## orthorhombic PbSnMgTe₃ [Imm2], +3% (100) biaxial strain
HSE06 results
length of lattice vector a: 4.342 Å
b-axis length: 6.533 Å
c lattice constant: 13.70 Å
mass density: 6.265 g/cm³
mean nearest-neighbor separation: 3.050 Å
min. Sn–1NN distance: 3.066 Å

## BaAg2GeSe3S [Cm], +1.5% biaxial strain in the (010) plane
r2SCAN results
length of lattice vector a: 8.482 Å
b-axis length: 9.920 Å
c lattice constant: 6.566 Å
mass density: 5.430 g/cm³
mean nearest-neighbor separation: 2.509 Å
min. Ag–1NN distance: 2.593 Å

## trigonal GeC (germanium carbide) [P3m1]
HSE06 results
length of lattice vector a: 3.223 Å
c lattice constant: 36.91 Å
mass density: 5.928 g/cm³
mean nearest-neighbor separation: 1.974 Å
min. Ge–1NN distance: 1.973 Å
longest Ge–neighbour distance in the first coordination sphere: 1.983 Å

## hexagonal CHBr₃ [P6₃], under 8 GPa pressure
HSE06+D3 results
length of lattice vector a: 5.787 Å
c lattice constant: 6.086 Å
mass density: 4.756 g/cm³
mean nearest-neighbor separation: 1.569 Å